Simulation summary

Task: estimate the PBE result for CuAlI4 (I-4).
Answer: heat of formation -0.5 eV atom⁻¹

Q: What does r2SCAN give for Na5Cr2Nb3O10 (P3m1)?
A: The heat of formation is -2.4 eV atom⁻¹.

Q: What does r2SCAN give for PaRhZn (P6̄m2, no. 187)?
A: The heat of formation is -0.5 eV atom⁻¹.

Q: What does r2SCAN give for Th₂BC₂ (I4/mmm, no. 139) (ISPIN = 1)?
A: The heat of formation is -0.4 eV atom⁻¹.

Q: What does r2SCAN give for Ca₅Pb₉MnSi₉O₃₃ (P6̄, no. 174)?
A: The heat of formation is -2.6 eV atom⁻¹.

Task: estimate the r2SCAN result for hexagonal Fe₇C₃.
Answer: heat of formation 0.2 eV atom⁻¹

Task: estimate the r2SCAN result for LiSbS2 (Pna21).
Answer: heat of formation -0.8 eV atom⁻¹

Task: estimate the r2SCAN result for WReSi (Pnma) (no spin).
Answer: heat of formation 0.0 eV atom⁻¹

Task: estimate the r2SCAN+rVV10 result for RbLaZnTe₃ (Cmcm, no. 63).
Answer: heat of formation -1.3 eV atom⁻¹

As measured, Sr2Fe2O5 (Ima2) has a formation enthalpy of -509.6 kcal/mol (298 K).
Q: What does r2SCAN give for Sr₂Fe₂O₅ (I4/mmm, no. 139)?
A: The heat of formation is -2.3 eV atom⁻¹.

Task: estimate the r2SCAN result for NiAs-type iron mononitride.
Answer: heat of formation 0.0 eV atom⁻¹

Task: estimate the r2SCAN result for TlAgF₆ (C2, no. 5).
Answer: heat of formation -1.5 eV atom⁻¹